DFT results

1. N2O on Cp-precovered Mo(110) (2.3 Cp/nm²), 1.75 nm² surface supercell: RPBE//rev-vdW-DF2 (remark: the same calculation in rev-vdW-DF2 missed its lab check on clean surfaces; an adsorbed state may be short-lived; it may split as it lands) adsorption energy, with more negative values meaning stronger binding -1.96 eV
2. Ir(Me-amd)(CO)2 adsorbed on Ir(111) precovered with 5.6 CO per nm², 1.61 nm² cell, Me-amd: N,N'-dimethylacetamidinate: r2SCAN+rVV10//rev-vdW-DF2 (remark: the same calculation in rev-vdW-DF2 missed its lab check on clean surfaces) adsorption energy, with more negative values meaning stronger binding -3.10 eV, E_ads − E_ads(clean surface), positive if weaker 0.86 eV
3. CH3CH2OH adsorbed on Ru(0001) already carrying 11.8 F adatoms per square nanometre, 1.02 nm² surface supercell: RPBE//rev-vdW-DF2 (remark: the same calculation in rev-vdW-DF2 missed its lab check on clean surfaces) adsorption energy, with more negative values meaning stronger binding -0.57 eV, E_ads − E_ads(clean surface), positive if weaker -0.55 eV
4. B2H6 on aminated m-HfO2(001) with 3.8 nm⁻² of bridging NH2 and 3.8 nm⁻² of bridging OH, adsorbed without dissociation, 0.95/nm²: HSE06-D3//r2SCAN+rVV10 (remark: not checked against measurements; the surface is metastable, as it has a lower form) Ead (negative values indicate attraction to the surface) -0.46 eV